α-germanium nitride | DFT (LDA) | calculated smallest direct gap 2.329 eV